Calculated properties

- the reaction TiCl4* → TiCl3* + Cl* on Al-terminated Al3Ti(110) precovered with 7.1 CH3 per nm², 1.4 nm² cell: optB88-vdW//rev-vdW-DF2 (remark: the same calculation in rev-vdW-DF2 missed its lab check on clean surfaces' barriers; the layer has a lower arrangement that the search missed; the surface itself rearranges; the layer rearranges into a higher form than its reference, and a lower one may exist; the search may have missed a lower arrangement of the layer; the layer is metastable; getting through the layer probably has a higher barrier; only an estimate, as no saddle converged; it binds differently on the clean surface) coverage-induced shift of the transition-state energy from its clean-surface value, both relative to the gas phase 1.72 eV
- additional sodium atom in the amorphous W<sub>39</sub>Si<sub>23</sub>N<sub>38</sub> matrix, relaxed from the largest voids, mean over sites: RPBE on r²SCAN geometries (remark: not checked against measurements; a learned potential made the glass; the glass settled further at some sites) solution energy referenced to bulk Na -0.07 eV
- Mo(NH<sub>3</sub>)I<sub>3</sub>* decomposition to Mo(NH<sub>2</sub>)I<sub>3</sub>* + H* over Mo/N-terminated β-Mo<sub>2</sub>N(001): harmonic transition-state theory on rev-vdW-DF2 (remark: this method missed its lab check on barriers; the program warned about an electronic state; close to its periodic image, so may depend on the cell's size; only an estimate, as no saddle converged) log10 of the site-normalized backward rate constant in s⁻¹ at unit coverages, 300 °C -3.9
- Si<sub>0.5</sub>Ge<sub>0.5</sub>(100)-p(2×2) (clean, buckled dimers), one impact of a neutral 50 eV Ar atom, incident along the normal, aimed at a point 0.1 Å from the middle of the widest gap between the top atoms, on a line that passes 0.51 Å from Ge 2.9 Å below the top and 1.52 Å from Ge 4.3 Å below the top, slab at 0 K, depths below the host's highest atom, negative above it: r²SCAN molecular dynamics (remark: one trajectory, not a mean) PE gain (t = 28.8 fs) 28.95 eV, PE gain (t = 53.6 fs) 13.93 eV, PE gain (t = 85.5 fs) 20.57 eV, PE gain (t = 115.4 fs) 22.57 eV, PE gain (t = 144.4 fs) 24.91 eV, PE gain (t = 184.8 fs) 21.73 eV